DFT results

1. GaAl2Sb2As (Imm2): PET-OMat-S (machine-learned potential) volume 27.9 Å³/atom
2. Cd4ZnO5 (R-3m), -0.8% isotropic strain within the (0001) plane: DFT-LDA volume 11.9 Å³/atom